DFT results

According to r²SCAN, Sr₂Pt₄InGe₃ (P4̄m2) has a nearest neighbours (Pt–Ge) of 2.47 Å, a nearest neighbours (Pt–In) of 2.66 Å and a nearest neighbours (Sr–Pt) of 3.35 Å. According to r2SCAN+rVV10, Li₄I₂BrCl (Pmn2₁) has a nearest neighbours (Li–Cl) of 2.36 Å, a nearest neighbours (Li–Br) of 2.51 Å and a nearest neighbours (Li–I) of 2.73 Å. At the r²SCAN level, Y₄NpP₅ (Immm) shows a nearest neighbours (Y–P) of 2.83 Å and a nearest neighbours (Np–P) of 2.85 Å. At the r2SCAN+rVV10 level, Bi2Cu2InO4S2 (I4/mmm) shows a nearest neighbours (Bi–O) of 2.21 Å, a nearest neighbours (In–O) of 2.30 Å and a nearest neighbours (Cu–S) of 2.33 Å.